With DFT (PBEsol), we obtain for Hf3W3C4Si2 (P3m1) a density of states within about 0.4 eV of the Fermi level of 0.420 states/eV per atom, a shear modulus (Hill average) of 115.2 GPa, a Young's modulus (Hill average) of 297.6 GPa, an elastic constant C11 of 339.9 GPa, an elastic constant C12 of 162.7 GPa and an elastic constant C13 of 196.9 GPa.

With r2SCAN meta-GGA, we obtain for neutral antisite Mo on the Zr sublattice (3-fold site) in trigonal ZrMoCN (P3, trigonal) (36-atom supercell) a density of states within about 0.4 eV of the Fermi level of 0.380 states/eV per atom.

With r2SCAN meta-GGA, we obtain for a neutral Rh monovacancy (site 3 of 3) in tetragonal Sr2YRh4Sb3 (P-4m2, tetragonal) (30-atom supercell) a density of states within about 0.4 eV of the Fermi level of 0.618 states/eV per atom.

With DFT (PBEsol), we obtain for N-site C in hexagonal Hf2GeN (P63/mmc, hexagonal) (1-in-8 replacement) a density of states within about 0.4 eV of the Fermi level of 0.354 states/eV per atom.

Calculations on tetragonal SrNi2Sb2 (P4/nmm, tetragonal) with r2SCAN meta-GGA yield a density of states within about 0.4 eV of the Fermi level of 0.569 states/eV per atom.

Calculations on monoclinic Sc6AsS5 (C2/m, monoclinic) with r2SCAN+D3(BJ) yield a density of states within about 0.4 eV of the Fermi level of 0.483 states/eV per atom.

Calculations on neutral antisite Ge on the Ti sublattice in tetragonal Ti2Pd9Ge (P4/mmm, tetragonal) (48-atom supercell) with r2SCAN+D3(BJ) yield a density of states within about 0.4 eV of the Fermi level of 0.322 states/eV per atom.

Calculations on neutral antisite S on the Ti sublattice in orthorhombic InMnTiS3 (Cmcm, orthorhombic) (36-atom supercell) with r2SCAN meta-GGA (remark: not the ground state; doubtful) yield a density of states within about 0.4 eV of the Fermi level of 0.315 states/eV per atom, a spin polarisation near the Fermi level of -57.11 %, a net spin moment of the cell of 25.66 μB and a largest spin moment on one atom of 4.060 μB.

With r2SCAN+rVV10, we obtain for a neutral Sc-on-Au antisite in ScNi2Au (P4/mmm) (32-atom cell) a density of states within about 0.4 eV of the Fermi level of 0.335 states/eV per atom.

Calculations on a neutral H interstitial in TiNbCo6 (Fm-3m) (32-atom cell) with HSE06 hybrid DFT yield a density of states within about 0.4 eV of the Fermi level of 0.294 states/eV per atom.

Calculations on Co-site Mg in hexagonal TiCoSi (P-62m, hexagonal) (1-in-9 replacement) with DFT-LDA yield a density of states within about 0.4 eV of the Fermi level of 0.740 states/eV per atom.

Calculations on a neutral vanadium monovacancy in tetragonal YMnVSi2 (I-4m2, tetragonal) (25-atom supercell) with r2SCAN meta-GGA (remark: doubtful) yield a density of states within about 0.4 eV of the Fermi level of 0.431 states/eV per atom, a spin polarisation near the Fermi level of -14.73 %, a net spin moment of the cell of 6.754 μB and a largest spin moment on one atom of 3.310 μB.

With r2SCAN meta-GGA, we obtain for Ca4Y3ScTe8 (R-3m) a density of states within about 0.4 eV of the Fermi level of 0.484 states/eV per atom.

Calculations on cubic Pu4BiSb3 (Pm-3m, cubic) with HSE06 hybrid DFT yield a density of states within about 0.4 eV of the Fermi level of 0.475 states/eV per atom, a spin polarisation near the Fermi level of 81.07 % and a largest spin moment on one atom of 5.094 μB.

With DFT (PBEsol), we obtain for neutral antisite Pt on the Nb sublattice in orthorhombic NbPtPd4 (Cmmm, orthorhombic) (36-atom supercell) (remark: doubtful: the average over energy may be far from the value at the Fermi level itself, and can even change the other way) a density of states within about 0.4 eV of the Fermi level of 0.773 states/eV per atom.

Calculations on the neutral H interstitial in tetragonal Ba4Mg5La (P4/mmm, tetragonal) (40-atom supercell) with vdW-DF-C09 yield a density of states within about 0.4 eV of the Fermi level of 0.891 states/eV per atom.

Calculations on Na substituting for Sr in SrPdAu4 (P-6m2) (1 in 6) with SG4 (remark: doubtful) yield a density of states within about 0.4 eV of the Fermi level of 0.236 states/eV per atom.

Calculations on tetragonal ZrNiGe2 (P4/nmm, tetragonal) with HSE12s yield a density of states within about 0.4 eV of the Fermi level of 0.469 states/eV per atom.

Calculations on monoclinic Ti4Ta2C5 (C2/m, monoclinic) with AM05 yield a density of states within about 0.4 eV of the Fermi level of 0.326 states/eV per atom.

With optB88-vdW, we obtain for neutral antisite Si on the Mo sublattice in monoclinic Mo2Si3C5 (Cm, monoclinic) (30-atom supercell) a density of states within about 0.4 eV of the Fermi level of 0.275 states/eV per atom.

Calculations on orthorhombic WPt2 (Immm, orthorhombic) with r2SCAN+rVV10 yield a density of states within about 0.4 eV of the Fermi level of 0.487 states/eV per atom.

With DFT (PBEsol), we obtain for Sn substituting for Al (6-fold site) in Y3Ag2Al7 (C2/m) (1 in 21) a density of states within about 0.4 eV of the Fermi level of 0.347 states/eV per atom.

Calculations on Ti2V2GeSi (P4mm) with optB88-vdW yield a density of states within about 0.4 eV of the Fermi level of 0.622 states/eV per atom.

Calculations on orthorhombic Ca5Sn2Sb (Fmmm, orthorhombic) with DFT (PBEsol) yield a density of states within about 0.4 eV of the Fermi level of 0.343 states/eV per atom.